{"compound": "HgCdTe2", "space_group": "P-4m2", "method": "r2SCAN meta-GGA", "RMS displacement per Cartesian direction of Cd atoms at 0 K [pm]": 5.0, "RMS displacement per Cartesian direction of Cd atoms at room temperature [pm]": 16.4, "RMS displacement per Cartesian direction of Te atoms at 0 K [pm]": 4.3, "RMS displacement per Cartesian direction of Te atoms at room temperature [pm]": 14.3, "RMS displacement per Cartesian direction of Hg atoms at 0 K [pm]": 4.9, "RMS displacement per Cartesian direction of Hg atoms at room temperature [pm]": 19.5}
{"compound": "B3 BeS", "method": "r2SCAN meta-GGA", "RMS displacement per Cartesian direction of Be atoms at 0 K [pm]": 6.6, "RMS displacement per Cartesian direction of Be atoms at room temperature [pm]": 8.6, "RMS displacement per Cartesian direction of S atoms at 0 K [pm]": 4.6, "RMS displacement per Cartesian direction of S atoms at room temperature [pm]": 7.2}
{"compound": "delafossite CuInO2", "method": "r2SCAN meta-GGA", "RMS displacement per Cartesian direction of O atoms at 0 K [pm]": 5.3, "RMS displacement per Cartesian direction of O atoms at room temperature [pm]": 8.5, "RMS displacement per Cartesian direction of Cu atoms at 0 K [pm]": 5.0, "RMS displacement per Cartesian direction of Cu atoms at room temperature [pm]": 11.7, "RMS displacement per Cartesian direction of In atoms at 0 K [pm]": 3.4, "RMS displacement per Cartesian direction of In atoms at room temperature [pm]": 8.0}
{"compound": "AgInSnS4", "space_group": "Imma, orthorhombic", "method": "r2SCAN meta-GGA", "RMS displacement per Cartesian direction of Sn atoms at 0 K [pm]": 3.8, "RMS displacement per Cartesian direction of Sn atoms at room temperature [pm]": 9.5}
{"compound": "luzonite-type InGa3P4", "space_group": "P-43m, cubic", "method": "r2SCAN meta-GGA", "RMS displacement per Cartesian direction of P atoms at 0 K [pm]": 4.7, "RMS displacement per Cartesian direction of P atoms at room temperature [pm]": 8.1, "RMS displacement per Cartesian direction of Ga atoms at 0 K [pm]": 4.2, "RMS displacement per Cartesian direction of Ga atoms at room temperature [pm]": 8.6, "RMS displacement per Cartesian direction of In atoms at 0 K [pm]": 3.9, "RMS displacement per Cartesian direction of In atoms at room temperature [pm]": 8.9}
{"compound": "Ge", "method": "r2SCAN meta-GGA", "RMS displacement per Cartesian direction of Ge atoms at 0 K [pm]": 4.1, "RMS displacement per Cartesian direction of Ge atoms at room temperature [pm]": 8.5}
{"compound": "Ge4Se3S", "space_group": "P-1", "method": "r2SCAN meta-GGA", "RMS displacement per Cartesian direction of S atoms at 0 K [pm]": 5.6, "RMS displacement per Cartesian direction of S atoms at room temperature [pm]": 11.9, "RMS displacement per Cartesian direction of Ge atoms at 0 K [pm]": 4.9, "RMS displacement per Cartesian direction of Ge atoms at room temperature [pm]": 12.2, "RMS displacement per Cartesian direction of Se atoms at 0 K [pm]": 4.6, "RMS displacement per Cartesian direction of Se atoms at room temperature [pm]": 11.4}
{"compound": "Ca2CdAs2", "space_group": "Cmc21, orthorhombic", "method": "r2SCAN meta-GGA", "RMS displacement per Cartesian direction of Ca atoms at 0 K [pm]": 5.5, "RMS displacement per Cartesian direction of Ca atoms at room temperature [pm]": 11.2, "RMS displacement per Cartesian direction of As atoms at 0 K [pm]": 4.4, "RMS displacement per Cartesian direction of As atoms at room temperature [pm]": 9.9, "RMS displacement per Cartesian direction of Cd atoms at 0 K [pm]": 4.2, "RMS displacement per Cartesian direction of Cd atoms at room temperature [pm]": 10.4}
{"compound": "Mg2SeS", "space_group": "R-3m, rhombohedral", "method": "r2SCAN meta-GGA", "RMS displacement per Cartesian direction of Mg atoms at 0 K [pm]": 6.1, "RMS displacement per Cartesian direction of Mg atoms at room temperature [pm]": 10.2, "RMS displacement per Cartesian direction of S atoms at 0 K [pm]": 5.2, "RMS displacement per Cartesian direction of S atoms at room temperature [pm]": 8.7, "RMS displacement per Cartesian direction of Se atoms at 0 K [pm]": 4.2, "RMS displacement per Cartesian direction of Se atoms at room temperature [pm]": 8.6}
{"compound": "WMo3Se8", "space_group": "P-6m2, hexagonal", "method": "r2SCAN meta-GGA", "RMS displacement per Cartesian direction of Se atoms at 0 K [pm]": 3.7, "RMS displacement per Cartesian direction of Se atoms at room temperature [pm]": 7.5, "RMS displacement per Cartesian direction of Mo atoms at 0 K [pm]": 3.2, "RMS displacement per Cartesian direction of Mo atoms at room temperature [pm]": 6.8, "RMS displacement per Cartesian direction of W atoms at 0 K [pm]": 2.7, "RMS displacement per Cartesian direction of W atoms at room temperature [pm]": 6.6}
{"compound": "InGa7N8", "space_group": "Cm", "method": "r2SCAN meta-GGA", "RMS displacement per Cartesian direction of N atoms at 0 K [pm]": 4.9, "RMS displacement per Cartesian direction of N atoms at room temperature [pm]": 6.3, "RMS displacement per Cartesian direction of Ga atoms at 0 K [pm]": 3.5, "RMS displacement per Cartesian direction of Ga atoms at room temperature [pm]": 5.9, "RMS displacement per Cartesian direction of In atoms at 0 K [pm]": 3.2, "RMS displacement per Cartesian direction of In atoms at room temperature [pm]": 6.2}
{"compound": "YCuOSe", "space_group": "P4/nmm, tetragonal", "method": "r2SCAN meta-GGA", "RMS displacement per Cartesian direction of Y atoms at 0 K [pm]": 3.7, "RMS displacement per Cartesian direction of Y atoms at room temperature [pm]": 7.6}